Calculations on ZrNb2Si2 (P4/mbm) with PET-OMAD-S (machine-learned potential) yield an elastic constant C44 of 103.4 GPa, a Poisson's ratio from the Hill-averaged bulk and shear moduli of 0.237, a longitudinal sound speed in the polycrystalline material of 6.568 km s⁻¹, a v_t (polycrystal) of 3.857 km s⁻¹ and a θ_D from the mean sound velocity of 501.4 K.
Calculations on GaAlAs2 (P3m1) (+1% biaxial strain in the (0001) plane) with LDA yield a mean atomic volume of 23 Å3/atom.
With r2SCAN, we obtain for Au2CrO2 (P-3m1) (-0.5% biaxial strain in the (0001) plane) a mean atomic volume of 13 Å3/atom.
With rev-vdW-DF2, we obtain for Ta3In (P4/mmm) (+2.4% biaxial strain in the (100) plane) a lowest zone-center optical phonon frequency (negative if imaginary) of 98.07 cm⁻¹.
Calculations on cubic Laves phase HfNi2 with r2SCAN yield an average DOS within approximately ±0.2 eV of the Fermi level of 0.562 states/eV per atom and a direction-averaged Drude plasma frequency of 3.199 eV.
Calculations on Ga2CO (I-42d) (on the lattice of Al2CO) with HSE06+BSE yield an index of refraction n at a wavelength of 589 nm accounting for electron-hole attraction of 2.523.
With HSE06, we obtain for AgZn2InO4 (I-42m) a theoretical direct band gap of 1.203 eV and a hole conductivity effective mass (directional harmonic mean) of 0.700 m0.
Calculations on Pb3S2Se (Cmcm) with M08-HX yield a theoretical direct band gap of 3.224 eV.
With r2SCAN, we obtain for Ba2Cd2Au4ZnHg (C222) a mean atomic volume of 25 Å3/atom.
With WC, we obtain for NaLi3Se2 (P-4m2) (on the lattice of NaLi3Te2) a theoretical band gap of 2.1 eV.
Calculations on Ga7P3As3Sb (R3m) (+2.4% uniaxial strain along [0001]) with MACE-MPA-0 (machine-learned potential) (remark: without LO-TO splitting) yield a maximum zone-center phonon frequency (no LO-TO splitting) of 343 cm⁻¹.
With PBEsol, we obtain for ZrCoZn (Cmcm) a mean atomic volume of 15 Å3/atom.
Calculations on NiHgF6 (R-3) with r2SCAN (remark: doubtful: two programs disagree under PBEsol) yield a hole conductivity effective mass (directional harmonic mean) of 3.654 m0.
Calculations on Zn2OS (I-42d) with MACE-MPA-0+D3(BJ) (machine-learned potential) yield a shear modulus (VRH average) of 32.32 GPa, an aggregate Young's modulus Y (VRH) of 86.98 GPa, an elastic constant C11 of 117.0 GPa, an elastic constant C12 of 80.09 GPa, an elastic constant C13 of 83.40 GPa and an elastic constant C33 of 117.2 GPa.
Calculations on Mg2HgI4 (R-3m) with HSE06 yield a theoretical direct band gap of 3.752 eV.
With HSE06, we obtain for Zn9Li (P4/mmm) a theoretical band gap of 0.0 eV.
Calculations on ScBrI2 (P21/m) with HSE06 yield a theoretical band gap of 2.7 eV.
With MS-PBEl, we obtain for YZr4O9 (P1) (at 5 GPa) an average DOS within approximately ±0.4 eV of the Fermi level of 0.276 states/eV per atom.
Calculations on FeB2 (Pnma) (at 10 GPa) with LMBJ yield a theoretical band gap of 0.5 eV.
With PBEsol, we obtain for Be5Se2Te3 (I-4m2) (remark: without LO-TO splitting) a maximum zone-center phonon frequency (no LO-TO splitting) of 565 cm⁻¹.
Calculations on RbK2Ag3Sb2 (R-3m) with HLE16 yield an effective mass of electrons of 0.47 m0.
Calculations on SrMg2Se3 (Immm) with optB86b-vdW yield a mean atomic volume of 24 Å3/atom.
With vdW-DF-cx, we obtain for K2CaMgAs2 (P-4m2) a mean atomic volume of 30 Å3/atom.
Calculations on CsGaTe2 (C2/c) with r2SCAN yield a heat of formation of -0.9 eV/atom.
Calculations on Ni3ZnC (Pm-3m) (+0.8% biaxial strain in the (001) plane) with optB88-vdW yield a mean atomic volume of 11 Å3/atom.
Calculations on TaRhNiMn (I-4m2) with PBEsol+SOC yield a total magnetic moment per atom of 0.0 μB per atom.
Calculations on anti-CdI2-type Ti2O (P-3m1) (+1% uniaxial strain along [1-100]) with PBEsol yield a mean atomic volume of 12 Å3/atom.
With PBEsol, we obtain for Ba2ZnO2Cl2 (C2/m) a lowest zone-center optical phonon frequency (negative if imaginary) of 77.18 cm⁻¹, an average ε_∞ of 3.607 and a directionally averaged long-wavelength refractive index of 1.899.
Calculations on Ti3O (R-3c) with RPA@r2SCAN yield a heat of formation of -1.5 eV/atom.
With r2SCAN, we obtain for RbAuH2 (R-3m) an effective mass of electrons of 0.56 m0.
Calculations on Rb2PdF3I (Amm2) with PBEsol yield a θ_D from the mean sound velocity of 164.0 K.
Calculations on Ga4Al3Sb7 (R3m) with PBEsol yield a mean atomic volume of 29 Å3/atom.